Calculated properties

formula	symmetry	functional	result	measured
Sc5RuZn4	P4/mmm, #123	r²SCAN	elastic tensor component C11 156 GPa; elastic tensor component C12 61.3 GPa; elastic tensor component C13 68.3 GPa; elastic tensor component C33 128 GPa; elastic tensor component C44 69.2 GPa; elastic tensor component C66 67.9 GPa	-
Li3CaCuN2	Imma, #74	r2SCAN shifted to the HSE06 gap	refractive index for 589 nm light polarised parallel to the a-axis 2.56; refractive index along the b axis at 589 nm 2.57; refractive index for 589 nm light polarised parallel to the c-axis 2.56	-
Sr2ZnIn	Fm-3m	r²SCAN	Zn 3d PDOS per atom integrated over occupied states 10; band center ε_3d − EF of occupied Zn states -7.11 eV; In 5s PDOS per atom integrated over occupied states 1.6; band center ε_5s − EF of occupied In states -5.09 eV; In 5p PDOS per atom integrated over occupied states 3.4; band center ε_5p − EF of occupied In states -0.90 eV	-
NpP	Fm-3m, #225	r²SCAN	ρ 9.32 g/cm3	-
Nb3Co8Al	P3m1, #156	r²SCAN	total magnetic moment per atom 1.13 Bohr magnetons per atom	-
NiPtGa4	P4/mmm, #123	r²SCAN	shear modulus of elasticity 34.9 GPa; elastic modulus (E) 96.1 GPa; Poisson's ratio 0.38; ρ 9.15 g/cm3; bulk modulus under hydrostatic loading 128 GPa; AU 0.34	-
Sc5HfN5	C2/m, #12	r²SCAN	wavelength of the dip in reflectivity 460 nm; reflectance at the dip 15 %	-
BaMgAsF	P4/nmm, #129	r²SCAN	electron eff. mass (ab plane) 0.41 m_0; electron effective mass along c 0.79 m_0	-
langbeinite-type Ba2Zr2Si3O12	-	r²SCAN	splitting of the top two valence bands 0.00 eV	-
Fe2CrO4	P41, #76	r2SCAN+U	theoretical Eg (direct) 1.96 eV	-
La2Co2GaC	Immm	r²SCAN	maximum local spin magnetic moment μ_spin within a sphere 0.74 μB	-
LuVO4	P4/nbm	r²SCAN	ΔE_hull 75 meV atom⁻¹; crystal binding energy relative to isolated atoms 6.57 eV atom⁻¹; ρ 7.18 g/cm3	LuVO4 (zircon type, I41/amd): density = 6.23 g/cm³
Cu5Si2S7	C2, #5	r²SCAN	shortest Si–S distance 2.13 Å; shortest Cu–S distance 2.26 Å	-
Ba4AgSn3O12	Im-3m	r²SCAN	Sn 5p PDOS per atom integrated over occupied states 0.9; band center ε_5p − EF of occupied Sn states -4.43 eV; O 2p PDOS per atom integrated over occupied states 5.2; band center ε_2p − EF of occupied O states -2.23 eV	-
VFe3	Fm-3m	r²SCAN	formation energy -0.10 eV atom⁻¹	-
La2HfZrPt2	Ibam, #72	r²SCAN	ρλ product along the least favorable axis 15.7 ×10⁻¹⁶ Ω m²	-